Calculated properties

According to LDA on r²SCAN+rVV10 geometries, a Pca2_1 ZrO2 (111) slab in vacuum (5 cation layers) (polar axis c, with 1 NH3 taken up on each face per 46 Å² cell) (remark: not checked against measurements; includes the effect of the field from its faces' net charge) has a slab energy in excess of the bulk crystal and free NH3 at 0 K, divided by the total area of both surfaces of 0.944 J/m^2, an energy above the monoclinic bulk (space group P21/c), with NH3 referenced to the free molecule at 0 K of 309.8 meV per cation and an integral adsorption energy per NH3, starting from the uncovered film (negative for exothermic uptake) of -1.684 eV.
According to LDA on r²SCAN+rVV10 geometries, a free-standing (010) film of 2 cation layers cut from antipolar orthorhombic (Pbca) HfO2 (indexed on a 10.0 × 5.2 × 5.0 Å cell, bare) (remark: not checked against measurements; the film left that phase as it relaxed, and what it became depends on the search) has a slab energy in excess of the bulk crystal divided by the total area of both surfaces of 1.564 J/m^2, an E_rel (reference: bulk monoclinic P21/c) of 1256.8 meV per cation and an absolute value of the vacuum-level discontinuity across the film of 0.00 eV.
According to r²SCAN+rVV10, a Pca2_1 Hf0.5Zr0.5O2 (101) slab in vacuum (16 cation layers) (polar axis c, Hf and Zr in alternate planes, bare) (remark: not checked against measurements; unsure, as the film's gap is nearly or fully closed in r2SCAN+rVV10; includes the effect of the field from its faces' net charge; it may have no barrier to the lower form; only metastable) has a slab energy in excess of the bulk crystal divided by the total area of both surfaces of 2.445 J/m^2, an E_rel (reference: bulk monoclinic P21/c) of 389.7 meV per cation and an E_rel with respect to the lowest minimum located for this film of 63 meV per cation.
At the LDA on r²SCAN+rVV10 geometries level, a free-standing (001) film of 2 cation layers cut from brookite (Pbca) TiO2 (indexed on a 9.2 × 5.4 × 5.1 Å cell, bare) (remark: not checked against measurements; the film left that phase as it relaxed, and what it became depends on the search) shows a slab energy in excess of the bulk crystal divided by the total area of both surfaces of 0.915 J/m^2 and an absolute value of the vacuum-level discontinuity across the film of 0.00 eV.
At the PBEsol on r²SCAN+rVV10 geometries level, a substrate-free film of 2 cation layers cut parallel to (0001) from a wurtzite-type AlN crystal (P63mc) (2×2 cell, with 1 × (N³⁻ added on the positive face and N³⁻ taken off on the negative face) per 33 Å² cell, faces named by its polarization as cut) (remark: not checked against measurements; unsure, as the film's gap is nearly or fully closed in r2SCAN+rVV10; the film left that phase as it relaxed, and what it became depends on the search; the phase may yet survive in DFT) shows a slab energy in excess of the bulk crystal divided by the total area of both surfaces of 3.065 J/m^2, an energy relative to bulk wurtzite (P63mc) of 1593.8 meV per cation and a vacuum level (VL) offset of the +P face with respect to the −P face of 0.41 eV.